{"compound": "Mg3GaN", "space_group": "Pm-3m", "method": "GGA-PBEsol", "V/N [Å³ per atom]": 15.5}
{"compound": "VCrSe2Te2", "space_group": "P-6m2", "system": "-1.5% biaxial strain in the (0001) plane", "method": "rev-vdW-DF2", "density of states within about 0.2 eV of the Fermi energy [states/eV per atom]": 0.536, "spin polarization near EF [%]": -19.40, "largest single-site spin moment (m_max) [Bohr magnetons]": 0.730, "strain-induced change in total energy [meV/atom]": 4.090, "average in-plane normal stress (+ tensile, − compressive) [GPa]": -1.947}
{"compound": "In8CoTm2", "space_group": "P4/mmm", "method": "GGA-PBE", "remark": "4f levels left out", "theoretical Eg sampled on the k-grid (possibly larger than the full-zone gap, set to 0 when less than 0.1 eV) [eV]": 0.00}
{"compound": "BaPbCu4O4", "space_group": "I-4m2", "method": "MS2", "theoretical minimum direct band gap [eV]": 1.571}
{"compound": "NaLiV2O4", "space_group": "P-3m1", "method": "GGA-PBE", "remark": "doubtful", "low-frequency dielectric constant": 14.2}
{"compound": "Zr2VRu3Si3", "space_group": "Amm2", "method": "PET-OMat-S (machine-learned potential)", "remark": "without LO-TO splitting", "highest optical phonon frequency at Γ [cm-1]": 417}
{"compound": "CdSnMg2Se4", "space_group": "P4/mmm", "method": "MACE-MPA-0 (machine-learned potential)", "modulus of rigidity (Hill average) [GPa]": 26.47, "VRH-averaged elastic modulus E [GPa]": 68.71, "elastic stiffness constant C11 [GPa]": 94.90, "elastic stiffness constant C12 [GPa]": 43.85, "elastic stiffness constant C13 [GPa]": 34.99, "elastic stiffness constant C33 [GPa]": 92.53}
{"compound": "AgMo3", "space_group": "P2/m", "system": "-1.5% uniaxial strain along [100]", "method": "DFT-LDA", "a [Å]": 5.207, "b-axis lattice constant [Å]": 4.397, "lattice parameter c [Å]": 5.474, "theoretical density [g/cm^3]": 10.79, "average distance from each atom to its closest neighbor [Å]": 2.586, "shortest bond length from Mo to its first coordination sphere [Å]": 2.492}
{"compound": "PZT 50/50", "space_group": "I4mm", "system": "+2% biaxial strain in the (001) plane", "method": "GGA-PBEsol", "lattice strain Δd/d0 of the (001) planes [%]": -2.190}
{"compound": "AlIn6As4Sb3", "space_group": "R3m", "system": "-2% biaxial strain in the (0001) plane", "method": "PET-OMat-S (machine-learned potential)", "V/N [Å³ per atom]": 30.8}
{"compound": "Pb5SSe4", "space_group": "Immm", "method": "PET-MAD-S 1.6 (machine-learned potential)", "V/N [Å³ per atom]": 29.0}
{"compound": "SnZrSr2O6", "space_group": "P4mm", "method": "r2SCAN+rVV10", "ΔHf [eV atom⁻¹]": -3.08}